Simulation summary

HSE06 gives an O vacancy with added H near the interface of orthorhombic Hf0.5Zr0.5O2(100) on amorphous SiO2 (0.3 Å into the orthorhombic Hf0.5Zr0.5O2 from interface 2) (remark: one site in one model; the passivant doesn't stay bonded at the defect; includes a wider rearrangement of the stack; its depth differs with its charge; not checked against measurements) a binding energy (positive if bound) relative to interstitial H 2.8 Å into the amorphous SiO2 (Fermi level at the CBM of orthorhombic Hf0.5Zr0.5O2) of -2.58 eV. optB88-vdW//rev-vdW-DF2 predicts that the reaction RhCp(CO)2* → Rh(CO)2* + (Cp)* on Rh(211) precovered with 7.9 NH per nm² (1.78 nm² cell) (remark: the same calculation in rev-vdW-DF2 missed its lab check on clean surfaces' barriers; the clean surface's value is doubtful) has a difference in gas-referenced transition-state energy between the covered and clean surfaces (covered − clean) of 2.47 eV. r2SCAN gives Ga substituting for Hf near the a-HfO2/a-InGaZnO4 interface (1.7 Å into the amorphous HfO2 from interface 2, at a site bonded to 6 O) (remark: one site in one model; involves a charge at which the stack's own anions bond to each other; the same calculation in HSE06 missed its lab check) a trap energy E_T − E_V for the +1/-1 transition, with respect to the a-InGaZnO4 valence band of 0.92 eV. PBEsol on HSE06 geometries gives Ir on Ga's site in zinc-blende GaAs [F-43m] (charge 0, spin 1, about Cs symmetry, nucleus: Ga with 4 As at 2.45 to 2.49 Å, 3.99 Å from the atom with the most spin, mean of 2 alike) (remark: the ground state is unsure) a N↑ − N↓ in the atom's Voronoi cell of 0.017 electrons. RPBE//rev-vdW-DF2 predicts that SiH3Cl* → SiH3* + Cl* on CoSi(100) (Co/Si-terminated) with 1.3 nm⁻² of preadsorbed N,N'-diisopropylacetamidinate (1.56 nm² cell, iPr-amd: N,N'-diisopropylacetamidinate) (remark: the barrier may be too high, as the path starts above the reactants' lowest state; the clean surface's value is doubtful; the clean surface's cell may differ in width) has a difference in gas-referenced transition-state energy between the covered and clean surfaces (covered − clean) of 0.63 eV. r²SCAN with a full core hole gives the mean spectrum of 8 random O atoms in amorphous oxide of Ga and Zn in the atomic ratio 5:1 (defect-free, quenched sample 7, 1 eV broadening, energy scale calibrated to ZnO's measured peak) (remark: such values missed their lab check; a learned potential made the glass) an O K-edge absorption threshold (taken at a cross-section of 0.25 Mb) of 532.65 eV, an O K-edge XAS centroid (528–548 eV) of 539.01 eV, a location of the 1st of 2 maxima in the O K-edge absorption cross-section of 534.8 eV and an O K-edge XAS peak position (peak 2 of 2) of 538.0 eV. r²SCAN-D4/SMD//B3LYP-D4 predicts that the wet-etch step in which HF2⁻ breaks the Ge-Ge bond of GeH-Ge at a corner of a ten-atom germanium cluster terminated by H (cluster model of the (111) Ge face), in aqueous solution (3 further explicit waters, etchant at 1 mol/L, direct path with no adduct) (remark: this method missed its lab check; rough, as its top isn't a saddle; ωB97M-V's barriers for Ge and SiGe are far above those from measured etch rates) has a Gibbs energy of activation at 25 °C taken as the largest increase from the reactants or any preceding minimum of 150.2 kJ mol⁻¹ and a log10 of the per-bond transition state theory rate in s⁻¹ at 25 °C in 1 M etchant of -13.5. RPBE//rev-vdW-DF2 gives Mo((CH3)3CN)2 adsorbed on Mo/Si-terminated tetragonal MoSi2(110) (remark: the same calculation in rev-vdW-DF2 missed its lab check) a formation energy (reference phases: Mo(s), CH4(g), NH3(g), H2(g)) of 7.39 eV. rev-vdW-DF2 gives N(CH3)3 adsorbed on Al/Ru-terminated RuAl(110) (1.01 nm² cell) a work function for an areal density of 1.0 adsorbates per nm² of 3.94 eV, a Bader net charge per adsorbed species (mean) at 1.0/nm² of 0.04 e, a work function for an areal density of 2.0 adsorbates per nm² of 3.31 eV and a Bader net charge per adsorbed species (mean) at 2.0/nm² of 0.01 e. LAK on r²SCAN geometries predicts that an O atom (bonded to 3 Ga; 2.86 Å from the defect) at an O vacancy with one H 2.3 Å away (charge -1; as H on metal; the missing O was bonded to 3 Ga; the metals nearest to the vacant site are Ga at 1.0 Å, Ga at 1.7 Å, Ga at 3.0 Å, Ga at 3.5 Å and Ga at 3.6 Å) in Ga2O3 with an amorphous structure (remark: such values missed their lab check; a learned potential made the glass; metals trap two of the electrons; includes a lasting rearrangement of the glass) has a nuclear quadrupole coupling constant C_Q of ¹⁷O of 5.00 MHz. HISS predicts that a Ga(Zr) center in monoclinic zirconia [No. 14] (net spin 2 μB at charge +1 and 1 μB at charge 0, in a metastable form at charge 0) (remark: the same atoms are lower as another defect; such values missed their lab check) has an effective phonon energy ħΩ in charge state +1, along the +1/0 configuration coordinate of 28 meV, a relaxation energy in charge state 0, from the equilibrium geometry of charge state +1 of 1.63 eV, a Huang–Rhys factor in charge state 0, starting from the geometry of charge state +1 of 51, an effective phonon energy ħΩ in charge state 0, along the +1/0 configuration coordinate of 28 meV and an emission linewidth at 0 K for electron capture by the +1 charge state of 0.51 eV. DD-PBE0 predicts that the O-site F dopant in amorphous InGaZnO (In/Ga/Zn = 3/1/1) (at an O site originally bonded to In at 2.12 Å, In at 2.24 Å, In at 2.34 Å, In at 2.37 Å, Fermi level at the conduction band minimum, against ½F2 and ½O2) (remark: a learned potential made the glass; not checked against measurements; one site in one model; includes a lasting rearrangement of the glass) has a formation energy in charge state +1 of -1.17 eV. HSE06 gives Ga on Sn's site next to Ga on Sn's site in rutile SnO2 [P42/mnm] (charge -1, spin 1/2, about Cs symmetry, nucleus: Ga with 6 O at 1.94 to 2.17 Å, part of the defect, 2.17 Å from the atom with the most spin) an e²qQ/h for ⁶⁹Ga of 12.1 MHz, an EFG asymmetry (V_xx − V_yy)/V_zz of 0.67, a N↑ − N↓ in the atom's Voronoi cell of -0.006 electrons, a net s-electron spin within the atom's projector augmented-wave sphere of -0.002 electrons, a p contribution to the site's PAW-sphere spin magnetisation of -0.005 electrons and a d-projected spin magnetization within the atom's PAW sphere of -0.001 electrons. rev-vdW-DF2 gives an ordered monolayer of the amine C10H6F17N (R-NH2 → RNH2*, R = 1H,1H,2H,2H-perfluorodecyl) on adsorbate-free rutile-type TiO2(110) (2.61 molecules per nm², 1 per cell) (remark: sensitive to the slab's thickness) a gauche defect count of the molecular tails of 0 per cell, a mean molecule–substrate bond count of 1 per molecule and a distance from the adsorbed molecule's N to the surface Ti it is bonded to of 2.29 Å. rev-vdW-DF2 gives an ordered monolayer of the carboxylic acid C19H38O2 (R-COOH → RCOO* + H*, R = octadecyl, H* on a surface anion) on bare AlN(10-10) (2.59 molecules per nm², 2 per cell) (remark: this kind of calculation missed its lab check) a ML thickness (top atom of uncoated substrate to top atom of film, leaving out H) of 13.2 Å. harmonic transition-state theory on RPBE//rev-vdW-DF2 predicts that cyclo[C(O)CCH2CHCCCH2CH2]* + O* → cyclo[C(O)CCHCHCCCH2CH2]* + OH* on Ir(100) has a log₁₀(k_1/s⁻¹), forward step, per site with θ = 1 for each adsorbed reactant, T = 200 °C of -0.6, a log₁₀(k_1/s⁻¹), forward step, per site with θ = 1 for each adsorbed reactant, T = 300 °C of 1.8, a log₁₀(k_1/s⁻¹), forward step, per site with θ = 1 for each adsorbed reactant, T = 400 °C of 3.5 and a log10 k_b (s⁻¹ per site, unit coverages) at 300 °C of 0.4. ωB97M-V/SMD//B3LYP-D4 predicts that the cleavage of the In–As bond by aqueous OH⁻ in the In(OH)2(H2O)-AsH2 cluster model of InAs (4 further explicit waters, etchant at 1 mol/L, hydrolysis) (remark: this method missed its lab check; the metal has fewer neighbors than in many solids, so may react far more easily than its film; the metal may hold too few waters; ωB97M-V's barriers on metals are below measured ones) has a Gibbs energy of activation at 25 °C taken as the largest increase from the reactants or any preceding minimum of 109.1 kJ mol⁻¹ and a log10 of the per-bond transition state theory rate in s⁻¹ at 25 °C in 1 M etchant of -6.3. r2SCAN predicts that substitutional Mn on an W site at the coincidence interface between tetragonal WSi2(110) and Si-terminated cubic 3C-SiC(111) (one solute atom per 0.71 nm², matched at 4:9 surface cells, rotated by 0.2°, SiC strained by -1.7% and -2.5%) (remark: this method missed its lab check; an idealized interface, with no sites tried inside the SiC) has a Rice-Wang embrittlement energy per solute atom, signed negative for embrittlers and positive for cohesion enhancers, solute ending up on the WSi2 fracture surface of -0.42 eV and a change in work of separation per unit area, solute on the WSi2 fracture surface of -0.09 J m⁻². HSE06 gives Cu replacing B in cubic boron nitride (net spin 3 μB at charge +1 and 2 μB at charge 0) (remark: such energies were too low in their lab check) a vertical luminescence energy for conduction-band electron capture, initial defect charge +1 of 4.71 eV, a vertical electron photoionization energy of the defect in charge state 0 of 5.47 eV, a classical (Franck-Condon) emission energy for radiative hole capture at charge 0 of 0.32 eV and an E_opt (vertical), hole photoionization to the valence band from charge +1 of 1.08 eV. HSE06 predicts that the Sr(Hf)-Li(i) complex in monoclinic hafnium oxide (net spin 0 μB at charge +1 and 1 μB at charge 0) (remark: one charge is never the lowest (negative U); such energies were too low in their lab check) has a vertical luminescence energy for conduction-band electron capture, initial defect charge +1 of 0.14 eV. HISS gives the Sc(Si)-V(Si) complex in 4H-silicon carbide [No. 186] (on the quasi-cubic site of Si and the quasi-cubic site of Si, net spin 2 μB at charge -1 and 3 μB at charge -2, in a metastable form at charge -2) (remark: the same atoms are lower as another defect; the spin is unsure; a lower electronic state was found; the pair isn't bound at some charges; such values missed their lab check) a relaxation energy in charge state -1, from the equilibrium geometry of charge state -2 of 0.24 eV and a relaxation energy in charge state -2, from the equilibrium geometry of charge state -1 of 2.19 eV. r2SCAN gives C-doped BAs (F-43m, 6.25% of B sites substituted, 2.3×10²¹ cm⁻³) (periodic array of neutral dopants, at the undoped r2SCAN lattice, no spin-orbit coupling) (remark: not checked against measurements) an E_F relative to the CB edge (undoped host, rigid bands, equal number of added electrons) of 0.440 eV and a Fermi-level DOS of the undoped crystal in the rigid-band approximation (RBA) at the same electron density n of 9.4e+21 per eV per cm³. r2SCAN predicts that titanium on the aluminum sublattice at the (113)[1-10] symmetric tilt CSL boundary (Σ = 11) in the L1_2 phase of Al3Sc (most stable site, one solute atom per 1.11 nm²) has a smallest Ti-Al spacing around the Ti solute of 2.90 Å, a smallest Ti-Sc spacing around the Ti solute of 2.93 Å, a QTAIM charge of the Ti solute of 0.60 e, a Hirshfeld spin moment of the Ti solute of 1.34 μ_B and a Ti solute Voronoi volume of 18.3 Å3. r²SCAN+rVV10 predicts that the tetragonal (P42/nmc) phase of Hf0.5Zr0.5O2 doped with Zn on 3.12% of cation sites, with 1.56% of the O sites vacant for charge compensation (clamped to the polar phase's (111) plane at +2% biaxial strain, in its own lowest orientation, one quasi-random Zr16Hf15ZnO63 cell) (remark: this method missed its lab check; the tetragonal cell is distorted, and is tetragonal only on average) has an energy referenced to the polar Pca21 film of 11.0 meV per formula unit.